DFT results

At the r2SCAN level, an O atom (bonded to 3 In; 3.91 Å from the defect) (the lower in shift of 2 such) at interstitial H (charge -1; as a hydroxyl; nearest metals In at 2.5 Å, In at 2.6 Å, In at 2.6 Å, In at 2.8 Å and In at 2.9 Å) in amorphous In-Zn oxide (In:Zn = 5:1) (remark: not checked against measurements; a learned potential made the glass; it may ionize in a larger cell; metals trap two of the electrons, and in HSE06 such forms are almost never as stable as charge +1; without the cell's charged background, about 0.2 eV higher per unit of positive charge; with the core hole its sign may differ) shows an O 1s binding energy shift in the initial-state approximation, relative to the O mean in the pristine film of -0.24 eV and a defect-induced initial-state shift in the O 1s binding energy of the same atom of 0.07 eV.
At the rev-vdW-DF2//r²SCAN+rVV10 level, the reaction ZrCl3* + F* + HCl(g) → ZrCl4* + HF(g) at a top Zr atom (originally bonded to 6 F; already out on the surface, 6.4 Å from its lattice site) on fluorinated (-111)-oriented slab of monoclinic ZrO2 with 18.0 × 10¹⁴ fluorine atoms per cm² (in a rebuilt form of the surface, 1.33 nm² cell) (remark: not checked against measurements; a state may be metastable; the surface has many rebuilt forms, and lower ones may exist; the surface is metastable, as it has a lower form) shows a ΔE_rxn for the ligand-uptake step of 0.51 eV.